Computed values

GeSc2Se (No. 166), +3.38% shear deformation between [0001] and [1-100]
functional: HSE06
lowest optical-branch frequency at the BZ center (negative for an imaginary mode): 134.0 1/cm